Simulation summary

* H migration along the Σ9 (221)[1-10] symmetrical tilt grain boundary in fcc Ir: RPBE (remark: the same calculation in r2SCAN missed its lab check) migration barrier of the interstitial H (along [1-10]) 0.17 eV, migration barrier of the interstitial H (along [11-4]) 0.86 eV
* H diffusion along the coincidence interface of Ir(111) with two sheets of graphene, 13:16 surface unit cell match, twist angle 13.9°, graphene strain -0.5% and -0.5%: r²SCAN+rVV10 (remark: the same calculation in r2SCAN missed its lab check; an idealized interface) migration barrier of the interstitial H (along [-101]) 0.09 eV, migration barrier of the interstitial H (along [1-21]) 0.09 eV
* H diffusion along the coincidence interface of Ru(0001) with Ta-terminated WC-type TaN(0001), coincidence-site match of 16:13 surface cells, θ = 13.9°, TaN strain 2.2%, 2.2%: RPBE (remark: the same calculation in r2SCAN missed its lab check; an idealized interface) migration barrier of the interstitial H (along [2-1-10]) 0.79 eV, migration barrier of the interstitial H (along [01-10]) 0.79 eV
* grain boundary diffusion of H along the Σ5 (210)[001] symmetric tilt grain boundary in fcc Cu: RPBE (remark: the same calculation in r2SCAN missed its lab check) migration barrier of the interstitial H (along [001]) 0.15 eV, migration barrier of the interstitial H (along [1-20]) 0.29 eV
* H diffusion along the coincidence interface of Ru(0001) with two sheets of graphene, 13:16 surface unit cell match, twist angle 13.9°, graphene strain -1% and -1%: r²SCAN+rVV10 (remark: the same calculation in r2SCAN missed its lab check; an idealized interface) migration barrier of the interstitial H (along [2-1-10]) 1.03 eV, migration barrier of the interstitial H (along [01-10]) 1.03 eV